crystal, symmetry, case, functional, remark, surface energy σ [J/m^2]
antiperovskite MgCo3C, Pm-3m, (100) surface, DFT (r2SCAN), -, 2.07
(0001) WTaFeMnSr2Ba2O12 surface, "R3, #146", -, DFT (r2SCAN), may be polar, 1.12
AlVO3, R-3, (01-12) surface, DFT (r2SCAN), -, 1.57
(10-11) BiFe3Ta3Sb2 surface, "P3m1, #156", nonmagnetic calculation, DFT (r2SCAN), may be polar, 2.06
(001) GaIr2Mn7 surface, "I41/amd, #141", -, DFT (r2SCAN), -, 1.42
(103) Ba2TeF2 surface, "I4/mmm, #139", -, r2SCAN+rVV10, -, 0.53
Co3Mn4SiO13(OH)3, P1, (100) surface, r2SCAN+rVV10, -, 1.55
(001) Sr2HI2 surface, "P-4m2, #115", -, r2SCAN+rVV10, -, 0.16
Ta4C3, R-3m, (01-18) surface, DFT (r2SCAN), -, 2.68
CaB2O4, P21/c, (10-1) surface, DFT (r2SCAN), -, 1.04
(311) B1 CdTe surface, -, -, r2SCAN+rVV10, -, 0.57
(0001) TeS2 surface, "P-3m1, #164", -, r2SCAN+rVV10, -, 0.16
AgMo2AsS3, Pm, (010) surface, r2SCAN+rVV10, -, 1.35
(201) NiCuO2 surface, "Cmme, #67", -, r2SCAN+U, -, 0.97
(112) ZnIr4Fe2Sc surface, "P4/mmm, #123", -, DFT (r2SCAN), -, 2.26
(20-21) Fe3TiScSi surface, "P63mc, #186", -, DFT (r2SCAN), -, 2.33
(100) MgYbLi2S3 surface, "Pnma, #62", -, DFT (r2SCAN), -, 0.32
(10-1) KSb surface, "P21/c, #14", -, r2SCAN+rVV10, -, 0.29
(110) VNbCs2S5 surface, "Cm, #8", -, DFT (r2SCAN), -, 0.17
(801) AgPd5Ni3 surface, "I4mm, #107", -, DFT (r2SCAN), -, 1.45
(001) MgB2C6 surface, "P21/c, #14", -, DFT (r2SCAN), may be polar, 1.07
Mn3N, P6322, (10-11) surface, DFT (r2SCAN), -, 1.65
(10-14) Th2Ag2N2TeSe surface, "R3m, #160", -, DFT (r2SCAN), -, 0.48
(10-17) ScLiO2 surface, "R-3m, #166", -, DFT (r2SCAN), -, 0.99
(100) Al9Mn3Y2Ca4 surface, "P-3m1, #164", -, DFT (r2SCAN), -, 1.16
SmTaON2, Pnma, (100) surface, r2SCAN+rVV10, -, 1.88
(210) AlNiCo3Si3 surface, "P21, #4", nonmagnetic calculation, DFT (r2SCAN), -, 2.21
(111) SrNaP surface, "P4/nmm, #129", -, DFT (r2SCAN), -, 0.61
(110) chalcopyrite GaSb0.5As0.5 surface, -, -, r2SCAN+rVV10, -, 0.75
(110) ZnHf surface, "Pm-3m, #221", -, DFT (r2SCAN), -, 1.95
(100) BiTlKF6 surface, "Pc, #7", -, DFT (r2SCAN), -, 0.23
(101) Bi3V surface, "Pnma, #62", -, r2SCAN+rVV10, -, 0.37